transition-state theory on rev-vdW-DF2//r²SCAN+rVV10 (no better than guessing on published processes) gives the initial uptake of MoO2Cl2 after the inhibitor 3-hexyne (100 Pa; a full layer wherever it stays) on clean C54-type TiSi$_2$(001) in comparison with amorphous HfO$_2$ at a surface OH concentration of 6.7 per nm² (precursor partial pressure 10 Pa) (remark: this method missed its lab check on sticking probabilities; first steps on ideal surfaces, not a film's selectivity; one patch of a glass that a learned potential made; the slab has a lower form; this approach missed its lab check on selectivity; uptake on TiSi2(001) may be too high) a log10 of the uptake rate on TiSi2(001) over that on HfO2 (250 °C) of 0.0 and a log10 of the uptake rate on TiSi2(001) over that on HfO2 (400 °C) of 0.1.